Calculated properties

1. ZrGa in I4_1/amd: r2SCAN interband ε2 (0.5 eV) 46, interband ε2 (0.75 eV) 28, interband ε2 (1 eV) 31, interband ε2 (1.25 eV) 27, interband ε2 (1.5 eV) 21, interband ε2 (2 eV) 13
2. Ni3Pb2Se2 shandite: r2SCAN interband ε2 (3 eV) 12, interband ε2 (5 eV) 9.7
3. LaPt2Au3 in P6/mmm: r2SCAN interband ε2 (0.5 eV) 78, interband ε2 (0.75 eV) 94, interband ε2 (1 eV) 58, interband ε2 (1.25 eV) 33, interband ε2 (1.5 eV) 24, interband ε2 (2 eV) 18
4. YPd6Zn6 in Immm: r2SCAN interband ε2 (3 eV) 11, interband ε2 (5 eV) 4.9
5. LaRh2Al2 in I4/mmm: r2SCAN interband ε2 (0.5 eV) 72, interband ε2 (0.75 eV) 53, interband ε2 (1 eV) 36, interband ε2 (1.25 eV) 27, interband ε2 (1.5 eV) 19, interband ε2 (2 eV) 17
6. Mg2Ir5InB2 in P4/mbm: r2SCAN interband ε2 (3 eV) 11, interband ε2 (5 eV) 9.0
7. L21 Pd2MnSb: r2SCAN interband ε2 (3 eV) 12, interband ε2 (5 eV) 8.5
8. Sr2Ag3In4Ge in P-4m2: r2SCAN interband ε2 (0.5 eV) 72, interband ε2 (0.75 eV) 62, interband ε2 (1 eV) 26, interband ε2 (1.25 eV) 18, interband ε2 (1.5 eV) 23, interband ε2 (2 eV) 13